- PbTi(BO3)2 (space group R-3): DFT (r2SCAN) minimum B–O interatomic distance 1.37 Å, minimum Ti–O interatomic distance 1.96 Å, minimum Pb–O interatomic distance 2.59 Å